Simulation summary

- Ba3O7Pb2 (space group I4/mmm, tetragonal): LDA (remark: doubtful: it includes the strain energy of another functional's geometry) E_form -2.22 eV per atom